First-principles data

Formula, Space group, System, Method, Density of states within about 0.2 eV of the Fermi energy [states/eV per atom]
NbHfLaN3 (100) surface, P21/m, film thickness 16.7 Å, HSE03, 0.314